Computed values

Compound & Symmetry & Method & Bulk modulus B0 [GPa] \\
\hline
gallium aluminum arsenide (GaAlAs2) & No. 10 & PET-OMAD-S (machine-learned potential) & 59 \\
Pt8Ga & I4/mmm & PET-OMat-S (machine-learned potential) & 228 \\
RbGeAs & P3m1 & PBEsol+D3 & 36 \\
niobium titanium carbide (NbTiC2) & No. 59 & HSE06 hybrid DFT & 306 \\